Calculations on Hg₃NI₃ (Pm, no. 6) with mTASK (remark: doubtful) yield a hole mass (harmonic mean over directions) of 0.981 m_e. Calculations on Br₃F (Cmc2₁, no. 36) (at 4 GPa) with rVV10 yield a volume of 23.0 Å³ per atom. With TM, we obtain for Cs₂NaLiTe₂ (P-4m2, no. 115) a volume of 37.0 Å³ per atom. With PBEsol, we obtain for ScBiS3 (R3c) (-0.8% uniaxial strain along [1-100]) a volume of 23.2 Å³ per atom.